Simulation summary

* AuCuSn2 (No. 164), neutral V_Au (next to 2 Au and 6 Sn), 36-atom simulation cell, with respect to the elemental phases: MACE-MPA-0 (machine-learned potential) formation enthalpy 0.5 eV
* Ti4NiZn (P4/mmm), (110) surface, 8.4 Å film: HSE06 calculated band gap Eg 0.0 eV
* RbSr2TaO5 (No. 71), (010) facet, slab thickness = 12.5 Å: HSE03+SOC calculated band gap Eg 2.9 eV
* YNi6Ge6 (No. 191), (10-11) facet, slab thickness = 7.7 Å: PBEsol surface energy 1.4 J/m2